Zn6S5Se (space group P31m), neutral Zn-site vacancy (site 1 of 3), 36-atom cell / r²SCAN+D4 / calculated largest E_g near the Fermi energy 2.723 eV / calculated HOMO-LUMO energy gap ΔE_HL 0.000 eV
Hf2ZrTiO8 (space group P-42m) / HSE06 / calculated largest E_g near the Fermi energy 5.167 eV / calculated HOMO-LUMO energy gap ΔE_HL 5.167 eV
MoMnF5 (space group C2/c) / HSE06 / calculated largest E_g near the Fermi energy 3.504 eV / calculated HOMO-LUMO energy gap ΔE_HL 3.504 eV / maximum atom-resolved spin moment 4.118 Bohr magnetons
Ag2CdSnS2Se2 (space group C2), substitutional I on the Se site, 1 in 8 / HSE06 / calculated largest E_g near the Fermi energy 0.647 eV / calculated HOMO-LUMO energy gap ΔE_HL 0.000 eV
tetragonal SiS2 (space group I-42d), Re substituting for Si, 1 in 8 / HSE06 (remark: doubtful) / calculated largest E_g near the Fermi energy 1.651 eV
Ga6Te5Se, 2D slab / HSE06 / calculated largest E_g near the Fermi energy 2.185 eV / calculated HOMO-LUMO energy gap ΔE_HL 2.185 eV
strontium fluoroberyllate (SrBeF4) (space group P2_1/c) / HSE06 / calculated largest E_g near the Fermi energy 9.890 eV / calculated HOMO-LUMO energy gap ΔE_HL 9.890 eV
α-quartz SiO2 (space group P3221), Se substituting for O, 1 in 18 / HSE06 / calculated largest E_g near the Fermi energy 5.511 eV / calculated HOMO-LUMO energy gap ΔE_HL 5.511 eV; vs experiment: undoped SiO2 (quartz, P3121): band gap = 9.0 eV (approximate)
Ca2CrTaO6 (space group C2/m), substitutional Ni on the Cr site, 1 in 4 / vdW-DF-C09 (remark: not the ground state) / calculated largest E_g near the Fermi energy 0.650 eV / calculated HOMO-LUMO energy gap ΔE_HL 0.000 eV
stannite-type copper zinc germanium sulfide, substitutional Co on the Zn site, 1 in 4 / DD-PBE0 / calculated largest E_g near the Fermi energy 1.274 eV / calculated HOMO-LUMO energy gap ΔE_HL 1.274 eV / cell spin magnetic moment 3 Bohr magnetons / maximum atom-resolved spin moment 2.357 Bohr magnetons; vs experiment: undoped Cu2ZnGeS4 (stannite, I-42m): band gap = 2.25 eV (300 K, direct)
Ca3Al3Si2SbO14 (space group P321) / r²SCAN / calculated largest E_g near the Fermi energy 4.893 eV / calculated HOMO-LUMO energy gap ΔE_HL 4.893 eV
In3AsSSe2 (space group Pmn2_1), substitutional Si on the As site, 1 in 4 / SCAN+rVV10 / calculated largest E_g near the Fermi energy 0.208 eV / calculated HOMO-LUMO energy gap ΔE_HL 0.000 eV